Computed values

1. GaCl2F (C2/m): r2SCAN+rVV10 calculated density 3.21 g/cc, energy relative to competing phases 46 meV/atom, cohesion energy 3.48 eV/atom
2. IrGd2O5 (#71): DFT-r2SCAN calculated density 7.78 g/cc, energy relative to competing phases 172 meV/atom, cohesion energy 6.20 eV/atom, total DOS at the Fermi energy 0.18 per eV per atom
3. BaTi2PdAs4 (P-1): DFT-r2SCAN calculated density 6.22 g/cc, energy relative to competing phases 49 meV/atom, cohesion energy 4.32 eV/atom, total DOS at the Fermi energy 0.49 per eV per atom
4. BiCo3 (#14): r2SCAN+rVV10 calculated density 9.66 g/cc, energy relative to competing phases 43 meV/atom, cohesion energy 4.34 eV/atom, total DOS at the Fermi energy 0.53 per eV per atom